Calculated properties

We ran r2SCAN+rVV10 on a sheet of SnMoS3Se [C2/m] (2 layers) and found that its density of states within about 0.2 eV of the Fermi energy is 0.335 states/eV per atom.

We ran DFT (LDA) on a (110) slab of Zr<sub>2</sub>TaRh [P4/mmm, #123] (film thickness 7.0 Å) and found that its density of states within about 0.2 eV of the Fermi energy is 1.440 states/eV per atom.

When the (10-11) surface of Mn3Ga4 [R-3m] (3.5 Å film) is calculated with r2SCAN+rVV10 (remark: doubtful), the density of states within about 0.2 eV of the Fermi energy is 0.349 states/eV per atom and the spin polarization near the Fermi level is 15.44 %.

We ran DFT-PBEsol on a (100) slab of BaAu<sub>2</sub>SnSb [I-4m2, #119] (film thickness 4.7 Å) and found that its density of states within about 0.2 eV of the Fermi energy is 0.621 states/eV per atom.

When a (100) slab of LaGa<sub>2</sub>Al<sub>4</sub> [Cmmm, #65] (film thickness 10.6 Å) is calculated with r2SCAN+SOC, the density of states within about 0.2 eV of the Fermi energy is 0.410 states/eV per atom.

When a (11-20) slab of CrNbCN [R3m, #160] (film thickness 9.2 Å) is calculated with DFT-HSE06, the density of states within about 0.2 eV of the Fermi energy is 0.125 states/eV per atom, the spin polarization near the Fermi level is -4.11 % and the maximum local spin moment is 2.363 μ_B.

We ran DFT-PBEsol on the (11-20) surface of CaCoNi2Ga4 [R-3m] (4.0 Å film) and found that its density of states within about 0.2 eV of the Fermi energy is 0.865 states/eV per atom.

We ran SOGGA on a (100) slab of MgZrSb [P4/nmm, #129] (film thickness 10.8 Å) and found that its density of states within about 0.2 eV of the Fermi energy is 0.512 states/eV per atom.

When a (10-10) slab of Sc<sub>2</sub>SiTe [R-3m, #166] (film thickness 3.4 Å) is calculated with DFT-PBEsol, the density of states within about 0.2 eV of the Fermi energy is 0.623 states/eV per atom.

When Mg<sub>3</sub>Ir<sub>2</sub>Cu [Cmmm, #65] is calculated with DFT-PBEsol, the density of states within about 0.2 eV of the Fermi energy is 0.238 states/eV per atom.

When a (100) slab of BaMgCuAs<sub>2</sub> [I-4m2, #119] (film thickness 4.2 Å) is calculated with WC, the density of states within about 0.2 eV of the Fermi energy is 0.785 states/eV per atom.

When a (010) slab of Zn<sub>2</sub>SnAs<sub>3</sub> [Cc, #9] (film thickness 12.2 Å) is calculated with DFT-PBEsol, the density of states within about 0.2 eV of the Fermi energy is 0.438 states/eV per atom.

We ran DFT-HSE06 on a (111) slab of Ag<sub>3</sub>ZnIn<sub>8</sub> [Pm-3m, #221] (film thickness 11.3 Å) (remark: doubtful) and found that its density of states within about 0.2 eV of the Fermi energy is 0.391 states/eV per atom.

When HfZr<sub>2</sub>TiN<sub>2</sub> [Amm2, #38] is calculated with DFT-r2SCAN, the density of states within about 0.2 eV of the Fermi energy is 0.446 states/eV per atom.

When the (10-10) surface of Sc2ZrO [P63/mmc] (8.2 Å film) is calculated with vdW-DF3-opt1, the density of states within about 0.2 eV of the Fermi energy is 1.181 states/eV per atom.

When a (110) slab of Hf<sub>2</sub>MnIr [P4/mmm, #123] (film thickness 4.5 Å) is calculated with DFT-PBEsol, the density of states within about 0.2 eV of the Fermi energy is 0.938 states/eV per atom, the spin polarization near the Fermi level is -28.64 % and the maximum local spin moment is 2.219 μ_B.

We ran rev-vdW-DF2 on the (11-20) surface of Sc2BiS [R-3m] (5.7 Å film) and found that its density of states within about 0.2 eV of the Fermi energy is 0.552 states/eV per atom.

We ran DFT-HSE06 on a (11-20) slab of Co<sub>2</sub>NiCu [R3m, #160] (film thickness 3.7 Å) and found that its density of states within about 0.2 eV of the Fermi energy is 0.196 states/eV per atom, its spin polarization near the Fermi level is 26.69 % and its maximum local spin moment is 2.240 μ_B.

We ran rev-vdW-DF2 on a sheet of ScIn2Se4 [R-3m] (1 layer) and found that its density of states within about 0.2 eV of the Fermi energy is 0.560 states/eV per atom.

We ran N12 on PdGa [P2<sub>1</sub>3, #198] and found that its density of states within about 0.2 eV of the Fermi energy is 0.277 states/eV per atom.

We ran HISS on the (100) surface of MnCo5Ga2 [I4/mmm] (4.0 Å film) and found that its density of states within about 0.2 eV of the Fermi energy is 0.235 states/eV per atom, its spin polarization near the Fermi level is 42.92 % and its maximum local spin moment is 4.224 μ_B.

When a (100) slab of Y<sub>2</sub>Ni<sub>2</sub>Cu<sub>3</sub> [C2/m, #12] (film thickness 4.4 Å) is calculated with DFT (LDA), the density of states within about 0.2 eV of the Fermi energy is 0.463 states/eV per atom.

We ran DFT (LDA) on a (111)-cut slab of CmPd<sub>3</sub> (approx. 7 Å thick, with Zr on the outermost Cm sites) and found that its density of states within about 0.2 eV of the Fermi energy is 0.508 states/eV per atom, its spin polarization near the Fermi level is 1.90 % and its maximum local spin moment is 6.525 μ_B.

We ran N12 on a (010) slab of W<sub>2</sub>Si [Fddd, #70] (film thickness 8.4 Å) and found that its density of states within about 0.2 eV of the Fermi energy is 0.760 states/eV per atom.